Relaxed structures from a DFT study of Fe on Al's site at the As core of the 90° Shockley partial in AlAs (F-43m)

They can include metastable forms and reference structures, such as a clean host or a free molecule. Learned potentials proposed many of the starting structures, and made any amorphous part.

The defect in the dipole's cell (Al287As288Fe, charge +1, net moment 6 μB), relaxed in r2SCAN:
576
Lattice="19.6482 -19.728 0.0167 22.0094 19.728 -0.0284 0 0 16.0645" pbc="T T T"
Al 22.735 -16.02 0.011
As 15.682 -13.557 0.01
Al 18.008 -12.733 0.01
As 10.991 -10.269 0.022
As 17.98 -10.269 0.007
Al 20.303 -9.45 0.005
As 20.342 -6.986 0.004
As 27.231 -7.001 0.002
Al 22.662 -6.16 0.002
Al 29.542 -6.219 0.025
Al 8.613 -6.133 0.016
As 29.606 -3.75 0.016
As 8.522 -3.672 0.017
As 22.793 -3.695 -0.002
Al 3.817 -2.866 0.008
Al 18.212 -2.872 0
As 18.573 -0.428 -0.004
Al 1.109 0.419 0.007
Al 7.933 0.419 0.048
As 35.476 2.831 0.009
As 21.195 2.876 -0.005
Al 23.526 3.716 -0.007
Al 37.802 3.709 -0.015
Al 16.687 3.758 -0.003
As 30.653 6.115 0.038
As 16.752 6.198 0.007
As 23.636 6.173 -0.001
Al 19.051 7.003 0
Al 25.966 6.989 0.005
Al 32.99 6.97 0.004
As 12.155 9.427 -0.011
As 19.067 9.454 0.007
As 26.001 9.453 0
Al 14.459 10.218 0.029
Al 21.368 10.283 -0.003
Al 28.328 10.277 0.012
As 21.325 12.743 -0.008
As 28.301 12.744 -0.006
Al 16.723 13.483 -0.002
Al 23.633 13.567 -0.012
As 23.515 16.027 -0.025
Al 18.885 16.829 -0.024
As 3.453 -0.416 0.061
Al 30.636 3.633 0.098
As 14.434 12.663 0.078
Al 31.922 -3.021 0.231
Al 13.988 0.623 0.228
As 32.478 -0.613 0.744
Al 11.631 0.617 1.392
As 34.78 -0.618 1.75
As 12.257 -3.583 1.864
As 28.85 -0.474 1.941
Al 24.372 0.429 1.933
As 10.969 2.942 1.923
As 16.98 -16.843 2.012
Al 19.294 -16.013 2.016
As 19.175 -13.557 2.015
As 26.066 -13.523 1.992
Al 14.48 -12.762 2.019
Al 21.486 -12.735 2.013
As 14.477 -10.28 2.014
As 21.452 -10.276 2.01
As 28.338 -10.274 1.998
Al 30.652 -9.522 2.01
Al 9.829 -9.406 2.034
Al 16.815 -9.449 2.017
Al 23.759 -9.448 2.01
As 30.644 -7.09 2.02
As 16.858 -6.979 2.02
As 23.79 -6.991 2.008
As 9.843 -6.912 2.022
Al 19.196 -6.162 2.014
Al 26.099 -6.185 2.006
Al 12.192 -6.071 1.955
As 5.032 -3.673 2.025
As 19.332 -3.698 2.018
As 26.196 -3.722 1.999
Al 35.15 -3.05 2.018
Al 21.672 -2.861 2.003
Al 28.503 -2.934 2.014
Al 14.696 -2.828 1.986
As 22.02 -0.41 1.985
Al 17.529 0.419 2.026
Al 39.327 0.433 1.967
As 4.229 2.871 1.999
As 17.764 2.874 2.006
As 24.694 2.878 1.991
Al 34.199 3.586 2.02
Al 20.071 3.708 2.006
Al 27.061 3.681 2.001
Al 6.488 3.76 1.963
Al 13.236 3.807 1.977
As 34.151 6.082 2.003
As 13.296 6.238 2.006
As 20.178 6.166 2.009
As 27.142 6.15 2.008
Al 8.713 7.016 1.958
Al 15.607 6.991 2.015
Al 22.488 7.001 2.008
Al 29.487 6.961 2.05
As 15.614 9.433 2.033
As 29.516 9.446 2.021
As 22.523 9.462 2.007
Al 17.91 10.254 2.015
Al 24.84 10.289 2.007
As 17.87 12.707 2.017
As 24.811 12.754 2
Al 20.16 13.548 2.002
Al 27.132 13.589 2.004
As 20.04 16.007 1.986
Al 22.328 16.849 1.982
As 22 19.305 1.981
Al 32.935 -6.309 2.126
Al 7.357 -2.803 2.057
As 15.239 -0.421 2.064
Al 4.641 0.427 2.052
As 7.025 -0.351 2.175
As 31.766 2.782 2.154
As 32.891 -3.872 2.267
Al 31.08 0.412 2.477
As 11.796 -0.397 3.704
Al 11.192 -2.778 3.932
As 38.12 -0.424 3.917
Al 27.701 0.416 3.896
Al 35.741 0.417 3.886
As 20.445 -16.851 4.023
Al 22.744 -16.02 4.025
As 15.679 -13.566 4.022
As 22.63 -13.565 4.021
Al 18.007 -12.739 4.021
Al 24.927 -12.739 4.015
As 10.993 -10.278 4.035
As 17.981 -10.277 4.02
As 24.885 -10.289 4.016
Al 20.303 -9.455 4.018
Al 27.188 -9.493 4.009
Al 13.318 -9.406 4.015
As 27.185 -7.054 4.015
As 20.345 -6.994 4.017
As 13.34 -6.914 3.995
Al 29.499 -6.339 4.025
Al 22.66 -6.163 4.014
Al 15.699 -6.126 4.025
Al 8.685 -6.02 4.034
As 29.491 -3.92 4.006
As 36.285 -3.773 4.048
As 15.802 -3.656 4.035
As 22.787 -3.703 4.009
As 8.713 -3.501 4.036
Al 3.796 -2.876 4.023
Al 18.186 -2.856 4.021
Al 25.105 -2.878 4.004
As 3.455 -0.422 4.019
As 25.399 -0.422 3.975
Al 1.129 0.424 3.999
Al 14.091 0.409 4.049
Al 20.913 0.424 4.021
As 28.214 2.84 4.032
As 14.326 2.874 3.968
As 21.207 2.876 4.011
As 35.455 2.859 4.008
As 7.571 3.015 3.997
Al 16.627 3.695 4.008
Al 23.538 3.712 4.002
Al 37.798 3.701 3.986
Al 9.867 3.798 3.954
As 9.859 6.237 3.962
As 16.723 6.151 4.021
As 23.649 6.175 4.01
Al 12.156 7.022 4.009
Al 19.027 6.975 4.016
Al 25.979 7.001 4.013
Al 32.992 6.959 4.018
As 19.055 9.431 4.019
As 12.151 9.456 4.018
As 26.023 9.473 4.012
Al 14.466 10.209 4.048
Al 21.357 10.27 4.015
Al 28.354 10.316 4.021
As 21.317 12.73 4.01
As 28.361 12.804 4.007
Al 16.723 13.498 4.033
Al 23.623 13.558 4.005
As 23.5 16.016 3.992
Al 18.882 16.85 3.985
As 18.564 -0.411 4.07
Al 30.623 3.627 4.15
As 30.649 6.109 4.081
As 14.45 12.644 4.093
Al 31.702 -3.046 4.269
Al 8.035 0.62 4.251
As 31.187 -0.626 4.803
Al 10.38 0.615 5.404
As 28.875 -0.62 5.778
As 34.808 -0.482 5.926
Al 39.304 0.422 5.935
As 10.979 2.946 5.94
As 16.96 -16.852 6.024
Al 19.281 -16.024 6.029
As 19.167 -13.565 6.032
As 26.065 -13.522 6.037
Al 14.515 -12.723 6.031
Al 21.48 -12.743 6.03
As 14.493 -10.253 6.019
As 21.444 -10.284 6.029
As 28.339 -10.273 6.018
Al 23.751 -9.458 6.022
Al 30.648 -9.501 6.045
Al 9.83 -9.409 6.042
Al 16.828 -9.44 6.026
As 16.87 -6.977 6.021
As 23.774 -7.004 6.024
As 9.842 -6.915 6.038
Al 19.205 -6.161 6.024
Al 26.084 -6.215 6.025
Al 12.19 -6.071 6.023
As 26.157 -3.762 6.021
As 5.011 -3.701 6.023
As 19.339 -3.702 6.019
As 12.249 -3.579 6.023
Al 28.466 -3.04 6.004
Al 21.678 -2.865 6.019
Al 35.126 -2.946 6.037
Al 7.327 -2.824 6.028
As 22.028 -0.416 6.024
Al 24.35 0.441 6.001
As 4.222 2.879 6.022
As 17.744 2.867 6.019
As 24.678 2.888 6.018
Al 13.267 3.74 5.98
Al 20.062 3.697 6.016
Al 27.032 3.705 6.017
Al 6.491 3.76 6.031
As 13.29 6.188 6.004
As 20.173 6.158 6.022
As 27.133 6.168 6.028
As 34.198 6.161 6.025
Al 8.716 7.012 5.982
Al 15.595 6.976 6.031
Al 22.486 6.991 6.018
As 22.52 9.452 6.021
As 29.511 9.462 6.036
Al 17.91 10.239 6.028
Al 24.837 10.277 6.019
As 17.878 12.689 6.03
As 24.803 12.74 6.012
Al 20.16 13.553 6.016
Al 27.123 13.568 6.01
As 20.04 16.016 5.997
Al 22.329 16.856 5.998
As 22.009 19.315 5.972
As 30.642 -7.064 6.052
Al 32.943 -6.3 6.112
Al 14.663 -2.804 6.062
As 6.782 -0.415 6.104
Al 4.494 0.423 6.056
Al 17.383 0.422 6.07
Al 34.277 3.697 6.051
Al 29.475 6.983 6.065
As 15.61 9.421 6.054
As 32.909 -3.86 6.197
As 14.993 -0.355 6.183
As 31.945 2.834 6.173
Al 32.595 0.455 6.488
As 10.229 -0.413 7.709
Al 10.844 -2.803 7.941
Al 27.939 0.421 7.912
Al 35.964 0.397 7.887
As 20.437 -16.853 8.039
Al 22.735 -16.02 8.043
As 15.682 -13.557 8.042
As 22.634 -13.56 8.039
Al 18.008 -12.733 8.042
Al 24.922 -12.699 8.031
As 17.98 -10.269 8.039
As 24.899 -10.25 8.032
Al 27.209 -9.454 8.026
Al 13.326 -9.431 8.032
Al 20.303 -9.449 8.037
As 13.368 -6.956 8.01
As 20.342 -6.986 8.037
As 27.23 -7 8.034
Al 15.719 -6.152 8.032
Al 22.662 -6.159 8.034
Al 8.614 -6.133 8.049
As 36.277 -3.797 8.026
As 8.522 -3.672 8.049
As 15.85 -3.693 8.029
As 22.793 -3.695 8.031
As 29.605 -3.748 8.049
Al 3.817 -2.866 8.041
Al 18.212 -2.872 8.033
Al 25.115 -2.863 8.022
As 18.573 -0.428 8.028
As 25.556 -0.416 7.951
As 38.268 -0.435 7.974
Al 1.109 0.419 8.04
Al 20.896 0.425 8.015
As 35.476 2.831 8.041
As 7.629 2.885 8.013
As 21.195 2.876 8.027
As 28.243 2.86 8.004
As 14.393 3.02 8.017
Al 23.526 3.716 8.025
Al 37.802 3.709 8.017
Al 9.881 3.778 7.955
Al 16.687 3.758 8.03
As 9.855 6.217 7.985
As 16.752 6.198 8.039
As 23.636 6.173 8.031
Al 12.16 6.99 8.014
Al 19.051 7.003 8.033
Al 25.966 6.989 8.037
Al 32.99 6.97 8.036
As 12.155 9.428 8.024
As 19.067 9.454 8.039
As 26.001 9.453 8.033
Al 21.368 10.283 8.029
Al 28.328 10.277 8.044
As 21.325 12.743 8.025
As 28.302 12.744 8.026
Al 16.721 13.483 8.032
Al 23.633 13.567 8.021
As 23.515 16.027 8.008
Al 18.885 16.829 8.01
As 10.991 -10.268 8.055
Al 29.539 -6.216 8.054
As 3.453 -0.416 8.094
Al 7.933 0.419 8.081
Al 30.636 3.634 8.131
As 30.653 6.116 8.071
Al 14.458 10.219 8.062
As 14.429 12.664 8.11
Al 31.921 -3.021 8.263
Al 13.988 0.623 8.26
As 32.478 -0.612 8.776
Al 11.631 0.617 9.424
As 34.779 -0.618 9.782
As 12.257 -3.584 9.896
As 16.981 -16.843 10.044
Al 19.294 -16.013 10.049
As 19.176 -13.556 10.047
As 26.067 -13.522 10.024
Al 21.487 -12.734 10.045
As 14.477 -10.28 10.046
As 21.454 -10.275 10.043
As 28.338 -10.272 10.03
Al 30.65 -9.514 10.045
Al 16.815 -9.449 10.049
Al 23.761 -9.447 10.043
As 23.792 -6.99 10.041
Al 19.196 -6.162 10.047
Al 26.103 -6.182 10.039
Al 12.192 -6.071 9.988
As 26.195 -3.721 10.032
Al 21.672 -2.861 10.036
Al 28.502 -2.934 10.048
Al 14.696 -2.828 10.018
As 28.85 -0.473 9.972
As 22.019 -0.41 10.017
Al 24.371 0.429 9.966
Al 39.327 0.433 10
As 4.229 2.872 10.031
As 10.97 2.942 9.956
As 17.764 2.874 10.039
As 24.694 2.878 10.023
Al 20.071 3.708 10.039
Al 27.061 3.681 10.034
Al 6.488 3.761 9.996
Al 13.236 3.806 10.01
As 34.15 6.082 10.035
As 13.296 6.237 10.039
As 20.178 6.165 10.041
As 27.142 6.15 10.041
Al 8.713 7.018 9.991
Al 15.607 6.991 10.048
Al 22.488 7.001 10.04
As 22.523 9.462 10.039
Al 17.91 10.254 10.048
Al 24.84 10.289 10.04
As 17.869 12.707 10.049
As 24.812 12.754 10.032
Al 20.159 13.548 10.034
Al 27.133 13.589 10.036
As 20.04 16.007 10.019
Al 22.328 16.849 10.014
As 22 19.305 10.014
Al 14.48 -12.762 10.052
Al 9.829 -9.406 10.066
As 30.629 -7.077 10.059
As 16.858 -6.979 10.053
As 9.842 -6.912 10.055
As 5.032 -3.673 10.057
As 19.331 -3.698 10.05
Al 35.148 -3.051 10.051
Al 7.357 -2.803 10.09
As 15.239 -0.422 10.096
Al 4.641 0.428 10.084
Al 17.529 0.419 10.058
Al 34.199 3.586 10.053
Al 29.487 6.961 10.082
As 15.613 9.433 10.065
As 29.516 9.447 10.053
Al 32.927 -6.31 10.16
As 7.025 -0.351 10.208
As 31.766 2.781 10.187
As 32.888 -3.874 10.299
Al 31.08 0.411 10.509
As 11.796 -0.397 11.736
As 38.12 -0.424 11.949
Al 27.701 0.415 11.928
Al 35.74 0.417 11.918
Al 24.93 -12.736 12.047
As 24.89 -10.284 12.048
Al 27.195 -9.483 12.041
Al 13.318 -9.406 12.047
As 20.346 -6.994 12.049
As 27.206 -7.04 12.046
As 13.34 -6.914 12.027
Al 22.662 -6.163 12.047
As 29.483 -3.951 12.032
As 22.787 -3.703 12.042
Al 25.105 -2.879 12.036
Al 11.192 -2.778 11.964
As 25.399 -0.422 12.008
Al 1.13 0.425 12.031
As 14.326 2.873 12
As 21.207 2.876 12.043
As 35.455 2.858 12.04
As 7.571 3.015 12.029
Al 16.627 3.695 12.04
Al 23.538 3.712 12.035
Al 37.798 3.701 12.018
Al 9.867 3.799 11.986
As 9.859 6.239 11.994
As 23.649 6.175 12.043
Al 12.156 7.025 12.041
Al 19.028 6.975 12.048
Al 25.979 7.001 12.046
As 12.15 9.459 12.05
As 26.023 9.473 12.044
Al 21.357 10.27 12.047
As 21.317 12.73 12.041
As 28.361 12.804 12.039
Al 23.623 13.558 12.037
As 23.501 16.017 12.024
Al 18.881 16.85 12.017
As 20.447 -16.85 12.055
Al 22.745 -16.018 12.058
As 15.68 -13.566 12.054
As 22.633 -13.563 12.053
Al 18.007 -12.739 12.054
As 10.993 -10.278 12.067
As 17.982 -10.277 12.052
Al 20.304 -9.455 12.051
Fe 29.511 -6.35 12.064
Al 15.699 -6.127 12.058
Al 8.684 -6.02 12.066
As 36.284 -3.774 12.08
As 15.802 -3.657 12.067
As 8.713 -3.501 12.068
Al 3.796 -2.875 12.056
Al 18.186 -2.856 12.054
As 3.455 -0.422 12.051
As 18.564 -0.411 12.102
Al 14.092 0.408 12.081
Al 20.913 0.424 12.053
As 28.213 2.838 12.064
As 30.649 6.109 12.114
As 16.723 6.151 12.053
Al 32.992 6.959 12.05
As 19.055 9.431 12.051
Al 14.466 10.21 12.08
Al 28.354 10.316 12.053
As 14.446 12.644 12.125
Al 16.721 13.497 12.065
Al 30.622 3.627 12.182
Al 31.692 -3.057 12.3
Al 8.035 0.62 12.284
As 31.185 -0.633 12.835
Al 10.38 0.615 13.436
As 28.874 -0.627 13.807
Al 28.469 -3.051 14.032
As 34.808 -0.483 13.958
Al 24.35 0.441 14.034
Al 39.304 0.422 13.967
As 10.979 2.946 13.972
Al 13.267 3.74 14.011
Al 20.062 3.697 14.048
Al 27.032 3.704 14.05
As 13.291 6.187 14.035
Al 8.716 7.014 14.014
As 24.803 12.74 14.044
Al 20.16 13.553 14.047
Al 27.123 13.568 14.042
As 20.04 16.016 14.029
Al 22.329 16.856 14.03
As 22.009 19.316 14.004
As 16.961 -16.852 14.056
Al 19.281 -16.023 14.062
As 19.167 -13.564 14.064
As 26.066 -13.521 14.069
Al 14.515 -12.724 14.063
Al 21.48 -12.743 14.063
As 14.493 -10.253 14.051
As 21.445 -10.283 14.061
As 28.34 -10.271 14.051
Al 23.752 -9.458 14.054
Al 30.647 -9.494 14.074
Al 9.83 -9.409 14.074
Al 16.828 -9.441 14.059
As 30.635 -7.054 14.079
As 16.87 -6.977 14.053
As 23.776 -7.004 14.057
As 9.842 -6.915 14.07
Al 32.942 -6.304 14.148
Al 19.205 -6.161 14.056
Al 26.088 -6.215 14.056
Al 12.19 -6.071 14.055
As 26.157 -3.764 14.052
As 5.011 -3.701 14.055
As 19.339 -3.702 14.052
As 12.249 -3.579 14.056
Al 21.678 -2.865 14.052
Al 35.123 -2.948 14.068
Al 7.327 -2.823 14.06
Al 14.663 -2.804 14.095
As 6.782 -0.414 14.136
As 22.028 -0.417 14.056
Al 4.495 0.424 14.088
Al 17.383 0.422 14.102
As 4.222 2.88 14.055
As 17.744 2.867 14.052
As 24.678 2.888 14.05
Al 34.276 3.695 14.083
Al 6.491 3.761 14.063
As 20.173 6.158 14.054
As 27.133 6.167 14.06
As 34.198 6.159 14.057
Al 15.595 6.976 14.062
Al 22.486 6.991 14.05
Al 29.475 6.983 14.097
As 15.61 9.421 14.085
As 22.52 9.452 14.053
As 29.511 9.462 14.068
Al 17.91 10.238 14.06
Al 24.837 10.277 14.051
As 17.878 12.689 14.06
As 32.906 -3.863 14.229
As 14.993 -0.355 14.215
As 31.944 2.831 14.204
Al 32.593 0.451 14.52
As 10.229 -0.413 15.741
Al 27.941 0.419 15.945
Al 35.964 0.397 15.919
As 13.368 -6.956 16.042
Al 10.844 -2.803 15.973
As 25.556 -0.417 15.983
As 38.268 -0.434 16.006
Al 20.896 0.425 16.047
As 7.629 2.885 16.045
As 28.243 2.859 16.035
As 14.393 3.02 16.049
Al 9.881 3.778 15.986
As 9.855 6.217 16.016
Al 12.16 6.989 16.044
As 20.437 -16.853 16.071
As 22.634 -13.56 16.071
Al 24.922 -12.699 16.064
As 24.899 -10.251 16.065
Al 27.209 -9.454 16.059
Al 13.326 -9.431 16.065
Al 15.719 -6.152 16.064
As 36.277 -3.797 16.056
As 15.85 -3.693 16.061
Al 25.117 -2.864 16.054
